* OH-functionalized Si(100)-(2×1) with one OH/H pair on each dimer, identically oriented throughout the row, reaction O-H* + SiCl4 → O-SiCl3* + HCl (first ligand exchange), 1.18 nm² supercell: r2SCAN+rVV10 (remark: not checked against measurements) E(pre-reaction complex) − E(surface) − E(gas-phase reactant) -0.37 eV, reaction energy after byproduct desorption, relative to the separated reactants -0.56 eV, energy of the adsorbed products relative to the separated reactants, prior to desorption -0.77 eV, gaseous product desorption energy 0.21 eV
* amorphous SiO2 with one OH group to six Si (modelled as Si36O75H6), one HF molecule, at one cell's bottleneck, in a ring of 9 Si and 9 O atoms, centred 2.17 Å from the nearest atom of the undisturbed glass, closest contact H to O 1.73 Å, at the transition state: r2SCAN+rVV10 (remark: the glass is a bond-switching model) highest harmonic normal-mode frequency of the gas species with the glass network fixed 3720 cm-1, ω_harm of the guest (2nd highest mode, fixed host) 660 cm-1, guest harm. vib. freq. (3rd highest, glass fixed) 500 cm-1, harmonic vibrational frequency of the guest's 4th highest mode with the glass atoms frozen 240 cm-1, harmonic vibrational frequency of the guest's 5th highest mode with the glass atoms frozen 90 cm-1
* amorphous In-Zn oxide (In:Zn = 2:1), O atom (bonded to 3 In and 1 Zn; 3.87 Å from the defect) at interstitial H (charge +1; as a hydroxyl; nearest metals In at 2.6 Å, In at 2.6 Å, Zn at 2.7 Å, Zn at 2.8 Å and Zn at 3.0 Å): r²SCAN (remark: such values missed their lab check; a learned potential made the glass; includes a lasting rearrangement of the glass; the sign means little, as η is near 1) ¹⁷O quadrupole coupling C_Q (eQV_zz/h) -3.09 MHz, asymmetry η_Q of the quadrupole coupling tensor 0.92
* gas-phase reaction W(nPr)Cl5 → WCl5 + nPr: a collision-limit estimate on ωB97M(2)//PBE0-D3(BJ) (remark: not checked against measurements; spin-orbit coupling is treated only roughly) upper bound on log10(k∞/s⁻¹) at 200 °C 7.5, upper bound on log10(k∞/s⁻¹) at 300 °C 9.7, upper bound on log10(k∞/s⁻¹) at 400 °C 11.2
* clean Ru(0001), HfI4 adsorbed on a full inhibitor layer of 3-hexyne (bound by hexyne → C6H9* + ½ H2; 3.2 per nm²), less one molecule per cell,, 1.57 nm² supercell: rev-vdW-DF2//r2SCAN+rVV10 (remark: not checked against measurements; it binds more strongly between the inhibitors) energy of molecular adsorption, with negative values meaning bound -0.47 eV
* product complex for the gas-phase ligand-exchange reaction MoCl4 + AlH3 → MoHCl3 + AlH2Cl, on the triplet surface: ωB97X-D3(BJ) Mo–Cl distance (bond broken in the reaction) 3.90 Å, Mayer bond order of the Mo–Cl bond broken in the reaction 0.03, Al–H distance (bond broken in the reaction) 3.37 Å, Mayer bond order of the Al–H bond broken in the reaction 0.00, r(Mo–H) for the bond made in the reaction 1.64 Å, MBO(Mo–H) for the bond formed during the reaction 0.98
* O2_i molecule in a-In-Ga-Zn-O at an In:Ga:Zn atomic ratio of 4:2:3, charge 0, as a triplet O2 molecule, with O bonded to In at 2.51 Å, In at 2.64 Å, and O bonded to no metal: r²SCAN (remark: a learned potential made the glass) r(O–O) 1.236 Å, harmonic wavenumber of the highest localised defect vibration (host immobilised) 1359 cm-1, Bader charge averaged over those O atoms -0.12 e
* α-PbO2-type TiO2 with 4 Ta for Ti and 1 Ti vacancy in 12 formula units, most favorable arrangement found, P1 symmetry, no external stress: r2SCAN+rVV10 (remark: not checked against measurements; the α-PbO2-type cell's phonons weren't tested) mean bond distance around Ti 1.935 Å, Ti-site ECoN 5.3, mean bond distance around Ta 1.964 Å, Ta-site ECoN 5.5